Computed values

With r²SCAN, we obtain for triclinic Mg2Al4ZrSiN8 (P1) an E_form of -1.47 eV/atom.

With r²SCAN, we obtain for MnFe5B3 (Cmcm) an E_form of -0.24 eV/atom.

With HSE06, we obtain for monoclinic LaYIrO5 (C2/m) a calculated band gap E_g of 1.50 eV.

Calculations on cubic thallium metavanadate (TlVO3) (Pm-3m) with r²SCAN yield a shear modulus of 90 GPa and a Young's modulus of 235 GPa.

With r²SCAN, we obtain for trigonal Zn17Sc22O24 (P-3) (nonmagnetic calculation) a calculated density of 4.81 g/cm3, a cohesive energy E_c of 5.39 eV/atom and a DOS(E_F) of 0.235 per eV per atom.

Calculations on rhombohedral V4Si (R32) with r²SCAN yield an atomic volume of 12.9 Å³ per atom.

With r²SCAN, we obtain for monoclinic yttrium carbodiimide (Y2(CN2)3) (C2/m) a shear modulus of 46 GPa and a Young's modulus of 122 GPa.

With r²SCAN, we obtain for the (331) surface of TiFeIrSi (F-43m) an E_surf of 2.09 J m⁻².

Calculations on monoclinic SrCa3Ti3VN8 (P21/m) with r²SCAN yield a calculated density of 3.96 g/cm3, an E_compound − E_competing phases of 45 meV atom⁻¹, a cohesive energy E_c of 5.61 eV/atom and a DOS(E_F) of 0.09 per eV per atom.

Calculations on tetragonal Mn3Ni2Be20Al5 (I-4m2) with r²SCAN yield a net magnetic moment μ of 0.00 μB per atom.

Calculations on InAl3As4 (P-43m) with HSE06 yield a calculated direct band gap of 2.18 eV, a calculated density of 4.26 g/cm3 and an E_compound − E_competing phases of 12 meV atom⁻¹.

Calculations on Ta3C2O2 (P-3m1) with r²SCAN+rVV10 yield an atomic volume of 11.4 Å³ per atom.